Simulation summary

formula	symmetry	theory	average volume per atom [Å^3/atom]
Au2 Pd1	Immm, No. 71	DFT (r2SCAN)	16.7